Calculated properties

Mn at the Σ3 (111)[1-10] symmetric tilt grain boundary in bcc Mo (substituting on the most compressed Mo site, one solute atom per 0.69 nm²) was studied in r2SCAN (remark: this method missed its lab check), where its segregation energy relative to a substitutional site in bulk Mo (negative = favorable segregation) equals -0.56 eV.